Computed values

aluminium nitride in P63mc, pure screw threading dislocation with b = [0001], Burgers vector [0001], line along [0001], core structure: double 6 ring, with bonds between like atoms, dipole array with cores 19 Å apart by dielectric-dependent r2SCAN hybrid on r2SCAN geometries (remark: the same calculation in r2SCAN missed its lab check) => core energy relative to the lowest-energy core structure in r2SCAN 0.287 eV/Å
gallium monophosphide in F-43m, perfect dislocation of pure screw character, Burgers vector 1/2⟨110⟩, line along ⟨110⟩, core structure: shuffle set, in the middle of a six-membered ring, dipole array with cores 19 Å apart by r2SCAN meta-GGA (remark: this method missed its lab check; the lowest core is split in two, so its energy depends on the cell) => core energy relative to the lowest-energy core structure in r2SCAN 0.062 eV/Å